AlGa$_{2}$N$_{3}$ [Imm2], O atom occupying a N lattice site, 4d position, fractional coordinates 0, 0.16, 0.76, optimal growth conditions for forming this defect / r²SCAN with HSE06 band edges / formation energy (charge +1, Fermi level at VBM) -1.60 eV / formation energy (charge 0, Fermi level at VBM) 2.13 eV / formation energy (charge -1, Fermi level at VBM) 6.57 eV
Co2(TeO3)F2 [Pnma], (001) surface, ending in Te over 2 O (out of O2F2), 2 F (out of O2F2), O and 2 Co / r²SCAN+U / E$_{surf}$ 0.6 J/m2
CaAl2Si2-type BaCd2As2 [P-3m1], interstitial As, in the growth that favours it most / r²SCAN+rVV10 with HSE06 band edges (remark: further charges may be stable) / formation energy (charge +3, Fermi level at VBM) 1.86 eV / formation energy (charge +2, Fermi level at VBM) 1.90 eV / formation energy (charge +1, Fermi level at VBM) 1.97 eV / formation energy (charge 0, Fermi level at VBM) 2.51 eV / formation energy (charge -1, Fermi level at VBM) 3.07 eV / formation energy (charge -2, Fermi level at VBM) 5.00 eV
WZn$_{2}$O$_{4}$ [C2/c], (110) surface plane, terminated by Zn over O / r²SCAN+U / direction-averaged surface stress (tensile positive) -0.7 N/m